DFT results

Crystal, Space group, Method, Formation energy from the elements [eV per atom]
Cs2CaMnBr6, P-3m1, r²SCAN+U+rVV10, -1.93
Sc3ZrB8, P6/mmm, r2SCAN meta-GGA, -0.94
Eu2GeB2O8, Pbcn, r2SCAN meta-GGA, -2.74
PdPt5Zn6, P2/m, r2SCAN meta-GGA, -0.63
SrRhAl2, Cmcm, r2SCAN meta-GGA, -0.68
LaRhGa5, P4/mmm, r2SCAN meta-GGA, -0.59
C8H17N5O2, P-1, r²SCAN+rVV10, -0.30
SrCaSb, I4/mmm, r²SCAN+rVV10, -1.12
Pd5CuAu6, Immm, r2SCAN meta-GGA, -0.10
K3CuMg2F9, C2/m, r2SCAN meta-GGA, -3.17
V6RhAs, Pm-3, r2SCAN meta-GGA, -0.39
TlMnAcBr6, P-31c, r²SCAN+U+rVV10, -1.60
V6Zn7, R-3m, r2SCAN meta-GGA, -0.08
Rb2CdSnO4, I-4, r2SCAN meta-GGA, -1.58
Rh5IrZn4, P4/mmm, r2SCAN meta-GGA, -0.30
CaCu8P4, I4/m, r2SCAN meta-GGA, -0.27